SnSSe, sheet; HSE06; calculated smallest direct gap 1.899 eV